Simulation summary

| crystal | space group | case | functional | remark | result | expt. |
|---|---|---|---|---|---|---|
| MoPd2Au2(10-10) surface | P-3m1 | 4.8 Å thin film | vdW-DF3-opt2 | - | near-Fermi-level density of states (DOS, window half-width ≈ 0.2 eV) 0.599 states/eV per atom | - |
| orthorhombic potassium metaniobate | - | Cs(K), site fraction 1/6 | DFT (PBEsol) | - | substitutional energy 1.14 eV | - |
| 4H-ZnS | P63mc | - | hybrid DFT (HSE06) | - | theoretical maximum gap around the Fermi energy 3.314 eV; theoretical energy gap between occupied and unoccupied states 3.314 eV | band gap = 3.85 eV (4H) |
| Ag2B2SSe3(1 0 0) surface | C2 | 4.5 Å thin film | HLE17 | - | ionisation energy 6.75 eV | - |
| lautite (CuAsS) | Pnma | Fe substituting for Cu, 1 in 8 | DFT (PBEsol) | - | substitutional energy 0.51 eV | - |
| MoIr5Al4(1 0 1) surface | P4/mmm | 11.4 Å thin film | DFT (r2SCAN) | - | mean distance to the closest neighbouring atom 2.523 Å; distance between the top and bottom atomic planes of the slab 11.07 Å; minimum atomic pair distance r_min 2.443 Å | - |
| Hf3Mo2Pd(0 1 0) surface | Cmmm | 20.6 Å thin film | DFT (LDA) | - | vacuum work function 4.28 eV | - |
| HfTi2Fe3IrRh2Ga3 | Cm | - | DFT (r2SCAN) | - | mean nearest-neighbour (NN) distance of rhodium for a coordination number of 14 2.773 Å; mean nearest-neighbour (NN) distance of iridium for a coordination number of 14 2.768 Å | - |
| SnPbGe4Si10 | Amm2 | - | DFT (PBEsol) | - | enthalpy of formation 0.11 eV/atom | - |
| In3Ga2As5(1 0 0) surface | C2 | 9.4 Å thin film | DFT (LDA) | doubtful: it includes the strain energy of another functional's geometry | surface energy σ 1.00 J m-2 | - |
| Pt4Cu3 | I4/mmm | - | SevenNet-l3i5 (machine-learned potential) | - | compression modulus 217 GPa | - |
| Nb2Pd(1 0 0) surface | I4/mcm | 12.6 Å thin film | BEEF-vdW | - | near-Fermi-level density of states (DOS, window half-width ≈ 0.2 eV) 1.117 states/eV per atom | - |
| TaAlSi | - | (0001) slab, approx. thickness 11 Å, Ge instead of the outermost Al | DFT (r2SCAN) | - | theoretical band-gap energy 0.00 eV | - |
| Sr2Bi2O5 | P21/c | V(Bi)^{0}, cell size N_atoms = 36 | hybrid DFT (HSE06) | - | theoretical energy gap between occupied and unoccupied states 1.963 eV; net spin magnetic moment per cell 1 Bohr magnetons; largest local magnetic moment (spin contribution) 0.898 Bohr magnetons | - |
| body-centered cubic vanadium metal(0 0 1) surface | - | 8.9 Å thin film | DFT (LDA) | doubtful: it includes the strain energy of another functional's geometry | surface energy σ 2.76 J m-2 | V (bcc, Im-3m): mean surface energy = 2.5 J/m² |
| BaAs2P | C2/m | - | hybrid DFT (HSE06) | - | unit cell dimension a 11.84 Å; unit cell dimension b 7.976 Å; c lattice constant 4.955 Å; theoretical density 4.915 g/cm3; mean distance to the closest neighbouring atom 2.527 Å; conventional unit-cell parameter β 113.3 degrees | - |
| Mn2B (dimanganese boride) | I4/mcm | Co(Mn), site fraction 1/16 | DFT (LDA) | doubtful: it includes the strain energy of another functional's geometry | substitutional energy 0.50 eV | - |
| Sc2S2BrI | Pmm2 | 2D sheet, 2 monolayers | HSEsol | doubtful | electron affinity 4.04 eV | - |
| CaRu2S4O2 | C2 | - | DFT (PBEsol) | - | near-Fermi-level density of states (DOS, window half-width ≈ 0.4 eV) 0.636 states/eV per atom | - |
| Mn4PSb3 | Pm | - | DFT (r2SCAN) | doubtful: it relaxed to a cell whose proportions differ from the given one's by over 8% | near-Fermi-level density of states (DOS, window half-width ≈ 0.4 eV) 0.435 states/eV per atom; spin polarization around the Fermi energy 6.06 %; largest local magnetic moment (spin contribution) 3.938 Bohr magnetons | - |
| HfSnS4 | Pmc21 | - | HSE06+D3 | - | theoretical minimum vertical band gap 1.877 eV | - |
| NaSrCuF6 | P312 | Na(i)^{0}, cell size N_atoms = 27 | DFT (PBEsol) | - | theoretical maximum gap around the Fermi energy 4.298 eV; theoretical energy gap between occupied and unoccupied states 0.000 eV | - |
| LiF2H | R-3m | - | hybrid DFT (HSE06) | - | unit cell dimension a 2.988 Å; c lattice constant 13.12 Å; theoretical density 2.256 g/cm3; mean distance to the closest neighbouring atom 1.355 Å; minimum atomic pair distance r_min 1.132 Å | a = 3.003, c = 13.186 Å (CsCl2I type), density = 2.22 g/cm³ |
| MnPt3(0001) surface | P63/mmc | 9.0 Å thin film | DFT (r2SCAN) | - | surface energy σ 1.65 J m-2 | - |